Q: What does HSE06 give for GdCoPbSi2 in Aem2 (at 5 GPa)?
A: The D(E) averaged from about 0.2 eV below to about 0.2 eV above E_F is 0.282 states/eV per atom, the degree of spin polarisation around E_F is 2.11 % and the largest on-site spin moment is 7.082 μ_B.

Q: What does optB88-vdW give for cubic calcium ruthenium trioxide?
A: The D(E) averaged from about 0.2 eV below to about 0.2 eV above E_F is 0.599 states/eV per atom, the degree of spin polarisation around E_F is 8.78 % and the largest on-site spin moment is 0.947 μ_B.

Task: estimate the r2SCAN+rVV10 result for CuNi2S6 in C2/m (cell parameters taken from Ni2CuSe6).
Answer: D(E) averaged from about 0.2 eV below to about 0.2 eV above E_F 0.375 states/eV per atom

Q: What does HSE03 give for alpha-gadolinium?
A: The D(E) averaged from about 0.2 eV below to about 0.2 eV above E_F is 0.593 states/eV per atom, the degree of spin polarisation around E_F is -4.06 % and the largest on-site spin moment is 7.136 μ_B.
In experiments on it, the ordered moment is 6.44 μB (single crystal, for Gd, local 4f moment by spin density integration, below saturation at unstated measurement temperature, excludes conduction electron polarization, polarized neutron diffraction).

Q: What does PBEsol give for Al3Ti2Hf2 in P6/mmm (+1.5% strain applied along the [1-100] axis)?
A: The D(E) averaged from about 0.2 eV below to about 0.2 eV above E_F is 0.514 states/eV per atom, the energy difference ΔE with respect to the unstrained lattice is 2.481 meV/atom and the uniaxial stress σ (positive in tension) is 3.195 GPa.

Task: estimate the AM05 result for Sn2YN3 in I4/mmm.
Answer: D(E) averaged from about 0.2 eV below to about 0.2 eV above E_F 0.295 states/eV per atom

Q: What does r2SCAN give for Pb2V3HfC2 in P3m1?
A: The D(E) averaged from about 0.2 eV below to about 0.2 eV above E_F is 0.541 states/eV per atom.

Task: estimate the PBEsol result for Al2In4Y3 in C2/m.
Answer: D(E) averaged from about 0.2 eV below to about 0.2 eV above E_F 0.367 states/eV per atom

Task: estimate the PBEsol result for InCoFeHf in F-43m (cell parameters taken from TiFeCoIn).
Answer: D(E) averaged from about 0.2 eV below to about 0.2 eV above E_F 0.239 states/eV per atom, mean Fermi speed 2.579 10⁵ m/s and largest on-site spin moment 0.000 μ_B

Task: estimate the PBEsol result for PbPd5As in P4/mmm.
Answer: D(E) averaged from about 0.2 eV below to about 0.2 eV above E_F 0.453 states/eV per atom

Task: estimate the PBEsol result for La4PSe3 in I4/mmm.
Answer: D(E) averaged from about 0.2 eV below to about 0.2 eV above E_F 0.497 states/eV per atom, Hill shear modulus 40.60 GPa, Hill-averaged Young's modulus 103.8 GPa, second-order elastic constant C11 195.9 GPa, second-order elastic constant C12 20.03 GPa and second-order elastic constant C13 20.30 GPa

Q: What does HISS+SOC give for TiPt3Li2 in Cmmm?
A: The D(E) averaged from about 0.2 eV below to about 0.2 eV above E_F is 0.224 states/eV per atom.

Task: estimate the rVV10 result for Pd3V in P63/mmc (biaxially strained by +1.5% in the (0001) plane).
Answer: D(E) averaged from about 0.2 eV below to about 0.2 eV above E_F 0.866 states/eV per atom, degree of spin polarisation around E_F 70.58 %, largest on-site spin moment 1.108 μ_B, MAE per atom (> 0 for easy axis) -0.097 meV/atom, magnetocrystalline anisotropy constant K (K > 0 for an easy axis) -1.010 MJ/m³ and atomic orbital magnetic moment (most magnetic element) 0.002 μ_B

Q: What does r2SCAN give for RuCu3Al3 in R3m?
A: The D(E) averaged from about 0.2 eV below to about 0.2 eV above E_F is 0.507 states/eV per atom.

Task: estimate the OFR2 result for V2HfN in P4/nmm.
Answer: D(E) averaged from about 0.2 eV below to about 0.2 eV above E_F 0.821 states/eV per atom

Q: What does MS-B86bl give for CuCo3TiTa in R3m?
A: The D(E) averaged from about 0.2 eV below to about 0.2 eV above E_F is 1.092 states/eV per atom.

Q: What does HSE06 give for Y2OsPt3Si4 in P-4m2?
A: The D(E) averaged from about 0.2 eV below to about 0.2 eV above E_F is 0.241 states/eV per atom.

Task: estimate the r2SCAN+SOC result for Cu7In in Fm-3m.
Answer: D(E) averaged from about 0.2 eV below to about 0.2 eV above E_F 0.237 states/eV per atom

Task: estimate the r2SCAN+D3(BJ) result for 6R-TaSe2 in R3m (at 3 GPa).
Answer: D(E) averaged from about 0.2 eV below to about 0.2 eV above E_F 0.554 states/eV per atom

Q: What does r2SCAN give for ZnSnSrSb2 in Cmc21?
A: The D(E) averaged from about 0.2 eV below to about 0.2 eV above E_F is 0.105 states/eV per atom.

Task: estimate the WC result for γ''-NbNi3 in I4/mmm (+1.5% biaxial strain in the (001) plane).
Answer: D(E) averaged from about 0.2 eV below to about 0.2 eV above E_F 0.442 states/eV per atom and mean Fermi speed 3.889 10⁵ m/s

Task: estimate the OFR2 result for SrCaAu2Sn2 in P-3m1.
Answer: D(E) averaged from about 0.2 eV below to about 0.2 eV above E_F 0.329 states/eV per atom

Q: What does HSE06 give for Pb3SiO in Pm-3m?
A: The D(E) averaged from about 0.2 eV below to about 0.2 eV above E_F is 0.157 states/eV per atom.

Task: estimate the rVV10 result for uranium diarsenide in P4/nmm.
Answer: D(E) averaged from about 0.2 eV below to about 0.2 eV above E_F 1.747 states/eV per atom, degree of spin polarisation around E_F 78.52 % and largest on-site spin moment 1.518 μ_B
Experimentally, it has an ordered moment of 1.6 μB (tetragonal, for U, neutron diffraction).